{"formula": "Sc-Al compound ScAl2", "sg": "I4_1/amd, #141", "xc": "r2SCAN", "net moment [μB per atom]": 0.00}
{"formula": "Hf-Zr-Tc compound HfZrTc2", "sg": "Fm-3m, #225", "xc": "r2SCAN", "net moment [μB per atom]": 0.00}